Relaxed structures from a DFT study of Mn substituting for Ni at the Σ11 (113)[1-10] symmetric tilt grain boundary in fluorite NiSi2

They can include metastable forms and reference structures, such as a clean host or a free molecule. Learned potentials proposed many of the starting structures, and made any amorphous part.

A periodic cell (1 Mn, 41 Ni and 84 Si atoms, net moment 0.7 μB), relaxed in r2SCAN with the first 21 atoms held:
126
Lattice="5.7128 -6.3158 0 5.7128 6.3158 0 0 0 23.3645" pbc="T T T"
Si 3.197 -3.366 0
Si 7.006 -3.366 0
Si 5.135 -1.866 0
Si 8.944 -1.866 0
Ni 1.745 0.496 0
Ni 5.553 0.496 0
Ni 9.362 0.496 0
Si 5.102 2.95 0
Si 7.039 4.45 0
Si 3.672 -0.09 1.33
Si 7.48 -0.09 1.33
Si 11.289 -0.09 1.33
Ni 3.865 -2.356 1.942
Ni 7.674 -2.356 1.942
Ni 5.769 3.96 1.942
Ni 3.865 -2.356 21.422
Ni 7.674 -2.356 21.422
Ni 5.769 3.96 21.422
Si 3.672 -0.09 22.034
Si 7.48 -0.09 22.034
Si 11.289 -0.09 22.034
Si 1.862 1.625 2.092
Si 5.669 1.625 2.091
Si 9.479 1.626 2.093
Si 5.741 -2.882 3.059
Si 3.837 3.437 3.061
Si 7.646 3.435 3.058
Ni 7.592 1.085 3.349
Ni 5.69 -5.232 3.351
Ni 3.785 1.086 3.353
Si 3.809 -1.184 3.86
Si 7.616 -1.185 3.864
Si 5.713 5.131 3.864
Si 1.887 0.536 4.573
Si 5.696 0.534 4.57
Si 9.504 0.535 4.571
Ni 1.914 -1.717 5.132
Ni 5.712 -1.719 5.13
Ni 9.525 -1.716 5.138
Si 5.697 -4.026 5.357
Si 3.792 2.294 5.356
Si 7.601 2.291 5.355
Si 3.814 -2.292 6.325
Si 7.618 -2.286 6.321
Si 5.72 4.025 6.314
Ni 1.89 1.721 6.545
Ni 5.696 1.72 6.538
Ni 9.504 1.716 6.539
Si 1.916 -0.536 7.106
Si 5.712 -0.536 7.104
Si 9.524 -0.537 7.121
Si 5.7 -5.135 7.829
Si 3.801 1.172 7.812
Si 7.606 1.191 7.829
Ni 3.82 -1.097 8.327
Ni 7.615 -1.076 8.304
Ni 5.73 5.227 8.296
Si 3.772 -3.438 8.621
Si 7.594 -3.417 8.629
Si 5.663 2.898 8.619
Si 1.92 -1.599 9.593
Si 5.756 -1.617 9.594
Si 9.545 -1.633 9.593
Ni 5.657 -3.952 9.728
Ni 3.756 2.324 9.733
Ni 7.543 2.387 9.732
Si 7.771 0.106 10.348
Si 0.082 0.07 10.361
Si 3.937 0.072 10.351
Si 4.326 -4.48 11.684
Si 6.283 -2.967 11.682
Mn 9.635 -0.551 11.684
Ni 2.064 -0.499 11.681
Ni 5.858 -0.502 11.682
Si 2.458 1.858 11.682
Si 6.261 1.856 11.681
Si 4.411 3.384 11.683
Si 8.2 3.394 11.683
Si 0.08 0.068 13.007
Si 3.936 0.07 13.017
Si 7.77 0.103 13.018
Ni 5.658 -3.955 13.638
Ni 3.756 2.321 13.633
Ni 7.543 2.384 13.633
Si 1.92 -1.601 13.771
Si 5.757 -1.62 13.771
Si 9.543 -1.636 13.773
Si 3.772 -3.44 14.745
Si 7.593 -3.419 14.737
Si 5.662 2.896 14.747
Ni 3.819 -1.101 15.038
Ni 7.615 -1.078 15.061
Ni 5.731 5.224 15.068
Si 5.7 -5.14 15.537
Si 7.606 1.189 15.537
Si 3.801 1.168 15.554
Si 9.524 -0.538 16.244
Si 1.916 -0.537 16.26
Si 5.711 -0.537 16.262
Ni 1.889 1.719 16.82
Ni 5.695 1.718 16.828
Ni 9.504 1.715 16.827
Si 3.814 -2.294 17.04
Si 7.618 -2.289 17.045
Si 5.72 4.023 17.051
Si 5.696 -4.027 18.008
Si 3.791 2.293 18.009
Si 7.601 2.29 18.011
Ni 1.915 -1.717 18.233
Ni 5.713 -1.72 18.235
Ni 9.525 -1.716 18.226
Si 1.887 0.534 18.792
Si 5.696 0.532 18.794
Si 9.504 0.534 18.793
Si 3.808 -1.182 19.505
Si 7.616 -1.184 19.501
Si 5.712 5.131 19.5
Ni 5.69 -5.231 20.015
Ni 3.784 1.087 20.012
Ni 7.591 1.085 20.017
Si 5.741 -2.883 20.305
Si 3.837 3.436 20.303
Si 7.647 3.434 20.305
Si 1.861 1.625 21.274
Si 5.669 1.625 21.274
Si 9.478 1.626 21.272

A periodic cell (1 Mn, 41 Ni and 84 Si atoms), relaxed in r2SCAN with the first 21 atoms held:
126
Lattice="5.7128 -6.3158 0 5.7128 6.3158 0 0 0 23.3645" pbc="T T T"
Si 3.197 -3.366 0
Si 7.006 -3.366 0
Si 5.135 -1.866 0
Si 8.944 -1.866 0
Ni 1.745 0.496 0
Ni 5.553 0.496 0
Ni 9.362 0.496 0
Si 5.102 2.95 0
Si 7.039 4.45 0
Si 3.672 -0.09 1.33
Si 7.48 -0.09 1.33
Si 11.289 -0.09 1.33
Ni 3.865 -2.356 1.942
Ni 7.674 -2.356 1.942
Ni 5.769 3.96 1.942
Ni 3.865 -2.356 21.422
Ni 7.674 -2.356 21.422
Ni 5.769 3.96 21.422
Si 3.672 -0.09 22.034
Si 7.48 -0.09 22.034
Si 11.289 -0.09 22.034
Si 1.861 1.63 2.094
Si 5.668 1.626 2.097
Si 9.48 1.627 2.097
Si 5.743 -2.882 3.057
Si 3.839 3.433 3.056
Si 7.647 3.431 3.066
Ni 7.592 1.085 3.347
Ni 5.693 -5.228 3.352
Ni 3.781 1.087 3.351
Si 3.805 -1.182 3.86
Si 7.621 -1.184 3.874
Si 5.725 5.134 3.859
Si 1.889 0.523 4.57
Si 5.697 0.539 4.582
Si 9.505 0.54 4.581
Ni 1.916 -1.735 5.135
Ni 5.711 -1.708 5.106
Ni 9.543 -1.708 5.103
Si 5.72 -4.005 5.36
Si 3.785 2.312 5.358
Si 7.609 2.273 5.369
Si 3.837 -2.275 6.326
Si 7.63 -2.264 6.341
Si 5.708 4.042 6.322
Ni 1.896 1.696 6.534
Ni 5.687 1.736 6.528
Ni 9.53 1.736 6.53
Si 1.925 -0.553 7.105
Si 5.762 -0.545 7.13
Si 9.517 -0.546 7.129
Si 5.708 -5.15 7.816
Si 3.811 1.161 7.809
Si 7.612 1.152 7.828
Ni 3.816 -1.107 8.332
Mn 7.65 -1.1 8.346
Ni 5.765 5.209 8.332
Si 3.78 -3.449 8.612
Si 7.578 -3.414 8.623
Si 5.676 2.869 8.606
Si 1.945 -1.612 9.599
Si 5.77 -1.646 9.579
Si 9.549 -1.635 9.573
Ni 3.765 2.302 9.743
Ni 7.553 2.387 9.742
Ni 5.633 -4.018 9.755
Si 7.71 0.072 10.319
Si 0.084 0.049 10.355
Si 3.925 0.044 10.355
Si 6.247 1.847 11.624
Si 2.429 1.863 11.645
Si 4.33 -4.47 11.679
Si 6.263 -2.945 11.678
Ni 2.023 -0.493 11.699
Ni 5.809 -0.508 11.721
Ni 9.647 -0.504 11.716
Si 4.36 3.373 11.675
Si 8.177 3.377 11.688
Si 0.1 0.085 13.026
Si 3.898 0.087 13.03
Si 7.71 0.078 12.991
Ni 5.623 -3.963 13.629
Ni 7.522 2.343 13.615
Ni 3.721 2.354 13.625
Si 1.916 -1.631 13.779
Si 5.715 -1.63 13.79
Si 9.54 -1.629 13.786
Si 3.744 -3.44 14.746
Si 7.557 -3.435 14.745
Si 5.653 2.877 14.746
Ni 7.614 -1.089 15.033
Ni 5.717 5.224 15.049
Ni 3.795 -1.095 15.052
Si 5.686 -5.137 15.547
Si 3.778 1.179 15.544
Si 7.587 1.178 15.539
Si 1.894 -0.537 16.268
Si 5.702 -0.54 16.251
Si 9.512 -0.539 16.253
Ni 1.871 1.718 16.826
Ni 5.679 1.712 16.825
Ni 9.487 1.712 16.825
Si 3.801 -2.296 17.045
Si 7.613 -2.291 17.037
Si 5.71 4.02 17.042
Si 5.681 -4.028 18.011
Si 3.778 2.287 18.012
Si 7.585 2.285 18.012
Ni 1.9 -1.723 18.233
Ni 5.71 -1.719 18.224
Ni 9.518 -1.72 18.224
Si 1.879 0.531 18.794
Si 5.686 0.532 18.795
Si 9.496 0.531 18.795
Si 3.801 -1.186 19.502
Si 7.609 -1.186 19.501
Si 5.703 5.13 19.502
Ni 5.681 -5.231 20.015
Ni 3.776 1.084 20.016
Ni 7.585 1.082 20.016
Si 5.739 -2.882 20.303
Si 3.835 3.434 20.303
Si 7.643 3.431 20.306
Si 1.855 1.625 21.274
Si 5.663 1.625 21.273
Si 9.472 1.625 21.274

A periodic cell (1 Mn, 41 Ni and 84 Si atoms), relaxed in r2SCAN with the first 21 atoms held:
126
Lattice="5.7128 -6.3158 0 5.7128 6.3158 0 0 0 23.3645" pbc="T T T"
Si 3.197 -3.366 0
Si 7.006 -3.366 0
Si 5.135 -1.866 0
Si 8.944 -1.866 0
Ni 1.745 0.496 0
Ni 5.553 0.496 0
Ni 9.362 0.496 0
Si 5.102 2.95 0
Si 7.039 4.45 0
Si 3.672 -0.09 1.33
Si 7.48 -0.09 1.33
Si 11.289 -0.09 1.33
Ni 3.865 -2.356 1.942
Ni 7.674 -2.356 1.942
Ni 5.769 3.96 1.942
Ni 3.865 -2.356 21.422
Ni 7.674 -2.356 21.422
Ni 5.769 3.96 21.422
Si 3.672 -0.09 22.034
Si 7.48 -0.09 22.034
Si 11.289 -0.09 22.034
Si 1.883 1.627 2.089
Si 5.684 1.626 2.089
Si 9.502 1.626 2.088
Si 5.751 -2.879 3.061
Si 3.844 3.436 3.061
Si 7.654 3.441 3.057
Ni 5.723 -5.23 3.35
Ni 7.617 1.085 3.336
Ni 3.807 1.086 3.352
Si 3.836 -1.183 3.861
Si 7.641 -1.186 3.865
Si 5.74 5.134 3.86
Si 9.534 0.533 4.549
Si 1.921 0.544 4.584
Si 5.725 0.53 4.558
Ni 1.946 -1.71 5.141
Ni 5.749 -1.719 5.141
Ni 9.554 -1.713 5.129
Si 7.654 2.291 5.334
Si 5.759 -4.027 5.356
Si 3.839 2.293 5.363
Si 3.85 -2.291 6.319
Si 7.662 -2.292 6.341
Si 5.753 4.039 6.306
Ni 5.756 1.719 6.51
Ni 9.564 1.704 6.513
Ni 1.955 1.735 6.56
Si 1.977 -0.509 7.11
Si 5.75 -0.534 7.113
Si 9.569 -0.547 7.111
Si 5.772 -5.112 7.811
Si 7.661 1.157 7.758
Si 3.877 1.204 7.876
Ni 3.86 -1.098 8.332
Ni 7.655 -1.102 8.326
Ni 5.788 5.261 8.301
Si 3.852 -3.435 8.573
Si 5.752 2.909 8.561
Si 7.732 -3.473 8.709
Si 5.772 -1.659 9.59
Si 1.96 -1.623 9.573
Si 9.601 -1.625 9.552
Ni 7.651 2.336 9.649
Ni 5.674 -3.978 9.746
Mn 3.997 2.356 9.864
Si 7.731 0.058 10.337
Si 0.076 0.079 10.352
Si 3.925 0.064 10.371
Si 5.979 1.763 11.142
Si 4.225 -4.401 11.637
Si 2.427 1.818 11.589
Si 6.253 -2.995 11.713
Ni 5.844 -0.559 11.685
Ni 1.961 -0.536 11.68
Ni 9.591 -0.434 11.699
Si 7.944 3.323 11.674
Si 4.147 3.53 11.731
Si 5.763 -6.208 13.026
Si 3.873 0.084 12.994
Si 7.648 0.107 13.02
Ni 5.541 -3.961 13.643
Ni 7.407 2.345 13.629
Ni 3.717 2.384 13.629
Si 1.851 -1.633 13.772
Si 5.693 -1.633 13.784
Si 9.49 -1.569 13.806
Si 3.66 -3.435 14.731
Si 7.51 -3.447 14.734
Si 5.59 2.912 14.785
Ni 3.754 -1.081 15.013
Ni 7.579 -1.1 15.05
Ni 5.667 5.246 15.056
Si 3.739 1.186 15.548
Si 7.529 1.173 15.539
Si 5.634 -5.124 15.56
Si 5.658 -0.542 16.249
Si 1.858 -0.529 16.257
Si 9.468 -0.525 16.275
Ni 1.833 1.72 16.826
Ni 5.641 1.712 16.837
Ni 9.43 1.73 16.82
Si 3.769 -2.279 17.026
Si 7.586 -2.293 17.044
Si 5.677 4.029 17.054
Si 5.641 -4.025 18.005
Si 3.74 2.291 18.014
Si 7.546 2.292 18.022
Ni 1.876 -1.713 18.227
Ni 5.679 -1.717 18.222
Ni 9.493 -1.714 18.237
Si 1.858 0.536 18.796
Si 5.668 0.531 18.803
Si 9.469 0.541 18.795
Si 3.779 -1.184 19.502
Si 7.584 -1.184 19.502
Si 5.684 5.136 19.507
Ni 5.662 -5.226 20.012
Ni 3.758 1.087 20.017
Ni 7.567 1.084 20.024
Si 5.733 -2.878 20.3
Si 3.829 3.435 20.307
Si 7.638 3.436 20.304
Si 1.841 1.624 21.273
Si 5.65 1.625 21.275
Si 9.46 1.625 21.275

A slab (1 Mn, 41 Ni and 84 Si atoms, net moment 1.4 μB), relaxed in r2SCAN with the first 21 atoms held:
126
Lattice="5.7128 -6.3158 0 5.7128 6.3158 0 0 0 35.05" pbc="T T F"
Ni 3.911 -2.376 16.39
Ni 7.72 -2.376 16.39
Ni 5.816 3.94 16.39
Si 3.719 -0.104 16.989
Si 7.528 -0.104 16.989
Si 5.624 6.212 16.989
Si 3.239 -3.394 18.323
Si 7.047 -3.394 18.323
Si 5.179 -1.893 18.329
Si 8.988 -1.893 18.329
Ni 1.791 0.472 18.328
Ni 5.599 0.472 18.328
Ni 9.408 0.472 18.328
Si 5.143 2.922 18.323
Si 7.084 4.423 18.329
Si 3.718 -0.099 19.673
Si 7.527 -0.099 19.673
Si 5.623 6.217 19.673
Ni 3.9 -2.373 20.252
Ni 7.709 -2.373 20.252
Ni 5.804 3.943 20.252
Si 5.773 -2.888 6.511
Si 7.643 3.429 6.507
Si 3.866 3.72 6.499
Ni 1.886 -0.564 6.891
Ni 5.821 -0.563 6.892
Ni 9.57 -0.365 6.91
Si 9.562 1.942 7.053
Si 1.812 1.803 7.176
Si 5.886 1.805 7.175
Si 3.854 -0.006 7.916
Si 5.749 -6.22 7.983
Si 7.675 0.095 7.979
Mn 3.849 2.323 8.34
Ni 5.709 -3.958 8.64
Ni 7.702 2.357 8.637
Si 1.935 -1.68 8.821
Si 5.763 -1.678 8.822
Si 9.563 -1.675 8.799
Si 7.703 -3.425 9.65
Si 5.71 2.891 9.651
Si 3.849 -3.412 9.756
Ni 3.85 -1.095 10.037
Ni 7.661 -1.094 10.049
Ni 5.755 5.221 10.051
Si 3.843 1.2 10.4
Si 5.739 -5.151 10.524
Si 7.657 1.165 10.521
Si 9.563 -0.562 11.24
Si 1.953 -0.546 11.23
Si 5.748 -0.547 11.229
Ni 1.943 1.722 11.738
Ni 5.737 1.721 11.738
Ni 9.552 1.707 11.794
Si 3.852 -2.29 12.034
Si 7.666 -2.296 12.022
Si 5.754 4.019 12.023
Si 3.84 2.281 12.944
Si 5.755 -4.036 12.964
Si 7.637 2.28 12.964
Ni 1.948 -1.729 13.21
Ni 5.758 -1.729 13.21
Ni 9.567 -1.731 13.221
Si 1.937 0.531 13.726
Si 5.739 0.531 13.725
Si 9.55 0.522 13.757
Si 3.849 -1.199 14.477
Si 7.656 -1.2 14.475
Si 5.755 5.117 14.476
Ni 5.744 -5.242 14.968
Ni 3.832 1.072 14.956
Ni 7.632 1.073 14.968
Si 5.789 -2.893 15.27
Si 3.884 3.416 15.271
Si 7.69 3.423 15.27
Si 1.911 1.609 16.233
Si 5.711 1.607 16.233
Si 9.524 1.607 16.232
Si 1.895 1.613 20.427
Si 5.702 1.613 20.426
Si 9.512 1.614 20.427
Si 5.775 -2.889 21.382
Si 3.87 3.427 21.383
Si 7.679 3.427 21.382
Ni 5.723 -5.227 21.7
Ni 3.819 1.089 21.701
Ni 7.627 1.089 21.699
Si 3.831 -1.188 22.165
Si 7.64 -1.188 22.165
Si 5.736 5.128 22.165
Si 1.921 0.548 22.94
Si 5.729 0.548 22.94
Si 9.538 0.548 22.939
Ni 1.929 -1.716 23.414
Ni 5.738 -1.716 23.414
Ni 9.546 -1.716 23.414
Si 5.726 -4.016 23.712
Si 3.822 2.3 23.712
Si 7.63 2.3 23.712
Si 3.833 -2.265 24.616
Si 7.642 -2.265 24.616
Si 5.737 4.051 24.616
Ni 1.917 1.76 24.918
Ni 5.726 1.76 24.918
Ni 9.534 1.76 24.918
Si 1.929 -0.529 25.398
Si 5.738 -0.529 25.398
Si 9.546 -0.529 25.398
Si 5.727 -5.104 26.184
Si 3.823 1.212 26.186
Si 7.632 1.212 26.185
Ni 3.833 -1.062 26.528
Ni 7.642 -1.062 26.528
Ni 5.738 5.253 26.528
Si 3.831 -3.352 27.045
Si 7.639 -3.353 27.045
Si 5.736 2.963 27.044
Si 1.924 -1.545 27.978
Si 5.733 -1.546 27.978
Si 9.542 -1.543 27.979
Ni 5.734 -3.909 28.075
Ni 3.83 2.41 28.075
Ni 7.639 2.408 28.075
Si 5.738 -6.204 28.563
Si 3.834 0.114 28.563
Si 7.643 0.113 28.563

A slab (1 Mn, 41 Ni and 84 Si atoms, net moment 1.5 μB), relaxed in r2SCAN with the first 21 atoms held:
126
Lattice="5.7128 -6.3158 0 5.7128 6.3158 0 0 0 35.05" pbc="T T F"
Ni 3.911 -2.376 16.39
Ni 7.72 -2.376 16.39
Ni 5.816 3.94 16.39
Si 3.719 -0.104 16.989
Si 7.528 -0.104 16.989
Si 5.624 6.212 16.989
Si 3.239 -3.394 18.323
Si 7.047 -3.394 18.323
Si 5.179 -1.893 18.329
Si 8.988 -1.893 18.329
Ni 1.791 0.472 18.328
Ni 5.599 0.472 18.328
Ni 9.408 0.472 18.328
Si 5.143 2.922 18.323
Si 7.084 4.423 18.329
Si 3.718 -0.099 19.673
Si 7.527 -0.099 19.673
Si 5.623 6.217 19.673
Ni 3.9 -2.373 20.252
Ni 7.709 -2.373 20.252
Ni 5.804 3.943 20.252
Si 5.751 -2.815 6.496
Si 3.846 3.501 6.496
Si 7.655 3.501 6.496
Ni 1.942 -0.482 6.908
Ni 5.751 -0.482 6.909
Ni 9.56 -0.482 6.909
Si 1.937 1.875 7.084
Si 5.745 1.875 7.084
Si 9.554 1.875 7.084
Si 5.752 -6.229 7.939
Si 3.847 0.086 7.939
Si 7.656 0.086 7.939
Ni 5.747 -3.958 8.576
Ni 3.842 2.358 8.575
Ni 7.651 2.358 8.575
Si 1.94 -1.66 8.81
Si 5.749 -1.66 8.811
Si 9.557 -1.66 8.811
Si 3.842 -3.405 9.695
Si 7.651 -3.405 9.695
Si 5.747 2.911 9.695
Ni 3.845 -1.089 10.037
Ni 7.654 -1.089 10.037
Ni 5.75 5.226 10.037
Si 5.742 -5.142 10.489
Si 3.838 1.174 10.489
Si 7.646 1.173 10.489
Si 1.941 -0.551 11.232
Si 5.749 -0.551 11.231
Si 9.558 -0.551 11.232
Ni 1.931 1.724 11.746
Ni 5.74 1.724 11.745
Ni 9.548 1.724 11.746
Si 3.85 -2.285 12.031
Si 7.659 -2.286 12.031
Si 5.755 4.03 12.031
Si 5.74 -4.032 12.957
Si 3.836 2.284 12.957
Si 7.644 2.284 12.957
Ni 1.946 -1.725 13.213
Ni 5.754 -1.725 13.212
Ni 9.563 -1.725 13.212
Si 1.933 0.533 13.733
Si 5.741 0.533 13.733
Si 9.55 0.533 13.733
Si 3.847 -1.197 14.479
Si 7.655 -1.197 14.479
Si 5.751 5.119 14.479
Ni 5.735 -5.24 14.96
Ni 3.831 1.076 14.96
Ni 7.639 1.076 14.959
Si 5.787 -2.893 15.27
Si 3.883 3.423 15.27
Si 7.692 3.423 15.27
Si 1.906 1.608 16.233
Si 5.714 1.608 16.233
Si 9.523 1.608 16.232
Si 1.894 1.615 20.424
Si 5.706 1.614 20.429
Si 9.51 1.613 20.429
Si 5.776 -2.885 21.39
Si 3.868 3.43 21.391
Si 7.68 3.41 21.361
Ni 5.718 -5.226 21.697
Ni 3.822 1.09 21.699
Ni 7.628 1.079 21.698
Si 3.845 -1.187 22.16
Si 7.642 -1.196 22.18
Si 5.723 5.13 22.161
Si 1.919 0.544 22.926
Si 5.733 0.542 22.95
Si 9.535 0.541 22.949
Ni 1.931 -1.735 23.362
Ni 5.747 -1.714 23.431
Ni 9.541 -1.715 23.431
Si 5.721 -4.011 23.709
Si 3.829 2.304 23.711
Si 7.632 2.29 23.706
Si 3.823 -2.275 24.584
Si 5.749 4.041 24.586
Si 7.644 -2.229 24.71
Ni 1.917 1.762 24.893
Ni 5.737 1.752 24.918
Ni 9.528 1.751 24.918
Si 1.933 -0.523 25.322
Si 5.794 -0.55 25.454
Si 9.498 -0.552 25.454
Si 5.721 -5.111 26.164
Si 3.831 1.207 26.161
Si 7.635 1.183 26.219
Ni 3.788 -1.046 26.456
Ni 5.791 5.268 26.459
Mn 7.645 -1.121 26.796
Si 7.638 -3.481 27.019
Si 3.83 -3.327 27.011
Si 5.742 2.985 27.014
Si 5.58 -1.588 27.913
Si 9.705 -1.584 27.914
Si 1.929 -1.464 27.995
Ni 5.69 -3.966 28.084
Ni 3.875 2.353 28.081
Ni 7.644 2.539 28.07
Si 5.743 -6.255 28.554
Si 3.832 0.06 28.553
Si 7.663 0.343 28.576

A slab (1 Mn, 41 Ni and 84 Si atoms, net moment 2.4 μB), relaxed in r2SCAN with the first 21 atoms held:
126
Lattice="5.7128 -6.3158 0 5.7128 6.3158 0 0 0 35.05" pbc="T T F"
Ni 3.911 -2.376 16.39
Ni 7.72 -2.376 16.39
Ni 5.816 3.94 16.39
Si 3.719 -0.104 16.989
Si 7.528 -0.104 16.989
Si 5.624 6.212 16.989
Si 3.239 -3.394 18.323
Si 7.047 -3.394 18.323
Si 5.179 -1.893 18.329
Si 8.988 -1.893 18.329
Ni 1.791 0.472 18.328
Ni 5.599 0.472 18.328
Ni 9.408 0.472 18.328
Si 5.143 2.922 18.323
Si 7.084 4.423 18.329
Si 3.718 -0.099 19.673
Si 7.527 -0.099 19.673
Si 5.623 6.217 19.673
Ni 3.9 -2.373 20.252
Ni 7.709 -2.373 20.252
Ni 5.804 3.943 20.252
Si 5.751 -2.815 6.495
Si 3.846 3.501 6.495
Si 7.655 3.501 6.495
Ni 1.942 -0.483 6.908
Ni 5.751 -0.483 6.908
Ni 9.56 -0.483 6.908
Si 1.937 1.875 7.083
Si 5.745 1.875 7.083
Si 9.554 1.875 7.083
Si 5.752 -6.23 7.938
Si 3.847 0.086 7.938
Si 7.656 0.086 7.938
Ni 5.746 -3.958 8.575
Ni 3.842 2.358 8.575
Ni 7.651 2.358 8.575
Si 1.94 -1.66 8.81
Si 5.749 -1.66 8.81
Si 9.557 -1.66 8.81
Si 3.842 -3.406 9.694
Si 7.651 -3.406 9.694
Si 5.747 2.91 9.694
Ni 3.845 -1.09 10.037
Ni 7.654 -1.09 10.037
Ni 5.75 5.226 10.037
Si 5.742 -5.143 10.488
Si 3.838 1.173 10.488
Si 7.646 1.173 10.488
Si 1.941 -0.552 11.232
Si 5.75 -0.551 11.231
Si 9.558 -0.552 11.231
Ni 1.931 1.724 11.745
Ni 5.74 1.724 11.745
Ni 9.548 1.724 11.745
Si 3.85 -2.286 12.03
Si 7.659 -2.286 12.03
Si 5.755 4.03 12.03
Si 5.74 -4.032 12.957
Si 3.836 2.284 12.956
Si 7.644 2.284 12.956
Ni 1.946 -1.725 13.213
Ni 5.754 -1.725 13.212
Ni 9.563 -1.726 13.212
Si 1.932 0.533 13.733
Si 5.741 0.533 13.732
Si 9.549 0.533 13.732
Si 3.847 -1.197 14.479
Si 7.655 -1.198 14.478
Si 5.751 5.118 14.478
Ni 5.734 -5.24 14.96
Ni 3.83 1.076 14.958
Ni 7.639 1.076 14.958
Si 5.787 -2.893 15.27
Si 3.883 3.423 15.27
Si 7.692 3.423 15.27
Si 1.906 1.607 16.232
Si 5.714 1.606 16.232
Si 9.521 1.607 16.232
Si 1.901 1.611 20.422
Si 5.71 1.613 20.421
Si 9.509 1.613 20.429
Si 5.776 -2.894 21.374
Si 3.87 3.43 21.39
Si 7.681 3.428 21.375
Ni 5.728 -5.238 21.689
Ni 3.83 1.089 21.691
Ni 7.622 1.089 21.712
Si 3.843 -1.19 22.162
Si 7.641 -1.192 22.167
Si 5.736 5.12 22.178
Si 1.933 0.547 22.927
Si 5.722 0.543 22.948
Si 9.543 0.546 22.928
Ni 1.949 -1.716 23.402
Ni 5.746 -1.733 23.417
Ni 9.531 -1.716 23.432
Si 5.733 -4.024 23.687
Si 3.837 2.287 23.714
Si 7.621 2.306 23.718
Si 3.83 -2.249 24.645
Si 5.751 4.017 24.596
Si 7.643 -2.259 24.669
Ni 5.726 1.732 24.929
Ni 1.918 1.765 24.882
Ni 9.554 1.766 24.899
Si 5.754 -0.597 25.36
Si 1.947 -0.523 25.39
Si 9.523 -0.521 25.4
Si 5.747 -5.113 26.141
Si 7.711 1.223 26.135
Si 3.716 1.306 26.303
Ni 5.735 5.254 26.45
Ni 3.819 -1.027 26.571
Ni 7.663 -1.083 26.66
Si 3.866 -3.366 27.06
Si 7.765 -3.403 27.094
Si 5.54 3.081 27.264
Mn 5.692 0.678 27.405
Ni 5.822 -3.988 28.044
Si 5.668 -1.738 28.043
Si 1.92 -1.518 27.974
Si 9.638 -1.45 27.952
Ni 7.589 2.477 27.997
Si 0.11 0.087 28.552
Si 7.819 0.305 28.599
Si 3.955 -0.239 28.853

A slab (42 Ni and 84 Si atoms), relaxed in r2SCAN with the first 21 atoms held:
126
Lattice="5.7128 -6.3158 0 5.7128 6.3158 0 0 0 35.05" pbc="T T F"
Ni 3.911 -2.376 16.39
Ni 7.72 -2.376 16.39
Ni 5.816 3.94 16.39
Si 3.719 -0.104 16.989
Si 7.528 -0.104 16.989
Si 5.624 6.212 16.989
Si 3.239 -3.394 18.323
Si 7.047 -3.394 18.323
Si 5.179 -1.893 18.329
Si 8.988 -1.893 18.329
Ni 1.791 0.472 18.328
Ni 5.599 0.472 18.328
Ni 9.408 0.472 18.328
Si 5.143 2.922 18.323
Si 7.084 4.423 18.329
Si 3.718 -0.099 19.673
Si 7.527 -0.099 19.673
Si 5.623 6.217 19.673
Ni 3.9 -2.373 20.252
Ni 7.709 -2.373 20.252
Ni 5.804 3.943 20.252
Si 5.75 -2.815 6.496
Si 3.845 3.501 6.496
Si 7.654 3.501 6.496
Ni 1.942 -0.482 6.908
Ni 5.751 -0.482 6.908
Ni 9.559 -0.482 6.908
Si 1.936 1.875 7.083
Si 5.745 1.875 7.083
Si 9.553 1.875 7.083
Si 5.751 -6.229 7.938
Si 3.847 0.086 7.939
Si 7.656 0.086 7.939
Ni 5.746 -3.957 8.575
Ni 3.842 2.358 8.575
Ni 7.65 2.358 8.575
Si 1.94 -1.66 8.81
Si 5.748 -1.66 8.81
Si 9.557 -1.66 8.81
Si 3.842 -3.405 9.695
Si 7.65 -3.405 9.695
Si 5.746 2.91 9.694
Ni 3.845 -1.09 10.037
Ni 7.654 -1.09 10.037
Ni 5.75 5.226 10.037
Si 5.742 -5.142 10.488
Si 3.837 1.173 10.489
Si 7.646 1.173 10.489
Si 1.941 -0.551 11.231
Si 5.749 -0.551 11.232
Si 9.558 -0.551 11.231
Ni 1.931 1.724 11.745
Ni 5.74 1.724 11.745
Ni 9.548 1.724 11.745
Si 3.85 -2.286 12.031
Si 7.659 -2.286 12.031
Si 5.754 4.03 12.03
Si 5.739 -4.032 12.957
Si 3.835 2.284 12.956
Si 7.644 2.284 12.956
Ni 1.946 -1.725 13.212
Ni 5.754 -1.725 13.213
Ni 9.563 -1.725 13.212
Si 1.932 0.533 13.733
Si 5.741 0.533 13.733
Si 9.549 0.533 13.732
Si 3.846 -1.197 14.479
Si 7.655 -1.197 14.479
Si 5.751 5.119 14.478
Ni 5.734 -5.24 14.961
Ni 3.83 1.077 14.959
Ni 7.639 1.076 14.958
Si 5.787 -2.892 15.27
Si 3.883 3.423 15.27
Si 7.692 3.423 15.27
Si 1.906 1.608 16.233
Si 5.714 1.606 16.232
Si 9.521 1.608 16.233
Si 1.897 1.613 20.424
Si 5.706 1.613 20.419
Si 9.504 1.614 20.432
Si 5.776 -2.895 21.369
Si 3.871 3.432 21.389
Si 7.68 3.432 21.386
Ni 5.723 -5.237 21.689
Ni 3.826 1.09 21.688
Ni 7.613 1.095 21.717
Si 3.839 -1.188 22.16
Si 7.642 -1.185 22.162
Si 5.743 5.122 22.177
Si 1.931 0.547 22.924
Si 9.537 0.561 22.934
Si 5.715 0.548 22.96
Ni 1.956 -1.714 23.415
Ni 5.743 -1.734 23.396
Ni 9.537 -1.703 23.424
Si 5.728 -4.02 23.688
Si 3.827 2.296 23.708
Si 7.613 2.307 23.733
Si 7.645 -2.262 24.644
Si 5.749 4.04 24.607
Si 3.842 -2.232 24.668
Ni 1.913 1.761 24.874
Ni 5.701 1.758 24.935
Ni 9.551 1.788 24.905
Si 5.764 -0.61 25.345
Si 1.971 -0.519 25.393
Si 9.548 -0.501 25.392
Si 5.74 -5.06 26.155
Si 7.724 1.205 26.152
Si 3.68 1.316 26.348
Ni 5.762 5.303 26.458
Ni 7.696 -1.092 26.601
Ni 3.839 -1.023 26.611
Si 3.815 -3.362 27.113
Si 7.747 -3.395 27.076
Ni 5.691 0.695 27.208
Si 5.523 3.078 27.202
Si 1.887 -1.557 27.944
Si 9.631 -1.458 27.917
Ni 5.797 -3.894 28.049
Ni 7.505 2.396 28.023
Si 5.721 -1.569 28.276
Si 5.788 -6.173 28.537
Si 7.592 0.14 28.677
Si 3.863 -0.047 28.788
